Computed values

thermal ALD process for TaSi₂ with Ta(CH₃O)₅ as the first precursor and SiH₃Cl as the second reactant on Si-terminated TaSi₂(101̄2), doses: 10 Pa for 2 s then 100 Pa for 10 s, with 5 s purges | a mean-field microkinetic model on r2SCAN+rVV10//rev-vdW-DF2 (worse than guessing on published processes) (remark: this model missed its lab check; growth from the precursor alone may be false; the model has no sink for the precursor's carbon, so any that stays limits growth; saturation is unsure, as dense layers rebuild the surface; no growth of TaSi2, with solid SiC favoured; that may be false, as this functional puts deposition too far uphill) | net Si growth per cycle (200 °C): 0.00 atoms/nm² | net Ta growth per cycle (200 °C): 0.00 atoms/nm² | net Si growth per cycle (300 °C): 0.00 atoms/nm² | net Ta growth per cycle (300 °C): 0.00 atoms/nm²
thermal atomic layer deposition of TiSi₂ on the Si-terminated (111) surface of C54-TiSi₂ by sequential exposure to TiI₄, SiH₄ and H₂, doses: 10 Pa for 2 s then 100 Pa for 10 s then 100 Pa for 10 s, with 5 s purges | a mean-field microkinetic model on r2SCAN+rVV10//rev-vdW-DF2 (worse than guessing on published processes) (remark: this model missed its lab check; some by-products' volatility is assumed; saturation is unsure, as dense layers rebuild the surface; self-limited growth) | net Si growth per cycle (300 °C): 1.1 atoms/nm² | net Ti growth per cycle (300 °C): 0.55 atoms/nm² | net Si growth per cycle (400 °C): 5.3 atoms/nm² | net Ti growth per cycle (400 °C): 2.7 atoms/nm²
thermal AB-cycle ALD of WSi₂ (A = WCl₅, B = Si₃H₈) on Si-terminated tetragonal WSi₂(112), doses: 10 Pa for 2 s then 100 Pa for 10 s, with 5 s purges | a mean-field microkinetic model on r2SCAN+rVV10//rev-vdW-DF2 (worse than guessing on published processes) (remark: this model missed its lab check; some by-products' volatility is assumed; saturation is unsure, as dense layers rebuild the surface; no growth of WSi2, with solid WCl2 favoured; that may be false, as this functional puts deposition too far uphill; not yet steady) | net Si growth per cycle (100 °C): -0.017 atoms/nm² | net W growth per cycle (100 °C): 0.00 atoms/nm²
thermal ALD of TiSi on Si-terminated TiSi(210) (axes b < c < a) from TiCl4, then SiH4, then H2, doses: 10 Pa for 2 s then 100 Pa for 10 s then 100 Pa for 10 s, with 5 s purges | a mean-field microkinetic model on r2SCAN+rVV10//rev-vdW-DF2 (worse than guessing on published processes) (remark: this model missed its lab check; some by-products' volatility is assumed; no growth of TiSi; that may be false, as this functional puts deposition too far uphill) | net Si growth per cycle (100 °C): 0.00 atoms/nm² | net Ti growth per cycle (100 °C): 0.00 atoms/nm² | net Si growth per cycle (300 °C): 0.00 atoms/nm² | net Ti growth per cycle (300 °C): 0.00 atoms/nm² | net Si growth per cycle (400 °C): 0.099 atoms/nm² | net Ti growth per cycle (400 °C): 0.050 atoms/nm²